Simulation summary

We ran transition-state theory on r2SCAN+rVV10 on the reaction Ru(chd)(CO)3 → Ru(chd)(CO)2* + CO* (Ru(chd)(CO)3 = tricarbonyl(1,3-cyclohexadiene)ruthenium) on bare Pt(111) (1.07 nm² cell, gas at 10 Pa) (remark: this method missed its lab check on sticking probabilities; a higher saddle may lie on the way; an unconfirmed saddle; from a constrained structure, not a true saddle; its electronic state is in doubt; the adsorbed molecule has a nearly broken bond) and found that its Arrhenius activation energy of the reaction from the adsorbed state at 250 °C is 0.07 eV, its log₁₀ of the Arrhenius prefactor for the surface reaction starting from the adsorbed state, in s⁻¹, at 250 °C is 12.9 and its log10 of the first-order rate constant for reaction of the adsorbed species, in s⁻¹, at 250 °C is 12.2.